First-principles data

[HSE06+D3(BJ)-ATM] triclinic Y2Ga2AlInN6 (P1, No. 1), P1 configuration, 57% heteroatomic pairs (remark: doubtful: it includes the strain energy of another functional's geometry): energy relative to the P1 order with 71% unlike pairs = 0.534 meV/atom